Crystal  Symmetry  System  Theory  Result
BiSb3STe5  No. 8  -  PBE+D3(BJ)  a-axis length 7.337 Å; cell parameter along the b axis 4.235 Å; unit-cell parameter c 19.77 Å; calculated density 6.778 g/cm^3; mean nearest-neighbor separation 2.994 Å; average distance from S to its 6 nearest neighbors 2.951 Å
CdZrN2  No. 166  substitutional C impurity at the N site, 1/14 substitution  PBEsol  a-axis length 3.320 Å; unit-cell parameter c 16.02 Å; average bond length at the dopant site (6 nearest neighbors) 2.317 Å; relative variation of the volume per atom 0.482 %
ordered In0.5Ga0.5Te  -  free-standing 2D crystal  PBE  a-axis length 7.348 Å; vertical distance between the top and bottom atoms 5.311 Å
GeBi2Te4  No. 160  -  rVV10  a-axis length 4.422 Å; unit-cell parameter c 42.31 Å